Na4RuSi in P4/nmm | r2SCAN | theoretical density 2.12 g/cm^3 | energy above the convex hull of competing phases 62 meV/atom | atomisation energy per atom 2.70 eV per atom | DOS at EF 0.45 per eV per atom